Calculated properties

Crystal; Symmetry; System; Functional; Remark; Result
AgCoCuTi; P4mm; -; PBEsol; -; "density of states within about 0.2 eV of the Fermi level 0.908 states/eV per atom; mean Fermi velocity 2.207 10⁵ m/s; shear modulus (Hill average) 37.71 GPa; Young's modulus (Hill average) 104.6 GPa; elastic constant C11 180.2 GPa; elastic constant C12 165.2 GPa"
GaSi2Zr; I4/mmm; -; TM; -; "density of states within about 0.2 eV of the Fermi level 0.543 states/eV per atom; mean Fermi velocity 4.888 10⁵ m/s"
LaPt3Rh2; Cmmm; -; HSE06; -; density of states within about 0.2 eV of the Fermi level 0.545 states/eV per atom
In2K; Imma; -; r2SCAN; -; density of states within about 0.2 eV of the Fermi level 0.566 states/eV per atom
VWGe2Si2; P4mm; -; rev-vdW-DF2; -; density of states within about 0.2 eV of the Fermi level 0.332 states/eV per atom
CaCuP; P6_3/mmc; -; r2SCAN; doubtful: the average over energy may be far from the value at the Fermi level itself, and can even change the other way; density of states within about 0.2 eV of the Fermi level 0.092 states/eV per atom
CGe3Si2Sn2; Amm2; at 8 GPa; SCAN; -; density of states within about 0.2 eV of the Fermi level 0.116 states/eV per atom
CN3NbTi3; P4/mmm; on the lattice of Ti3HfCN3; PBEsol; -; density of states within about 0.2 eV of the Fermi level 0.401 states/eV per atom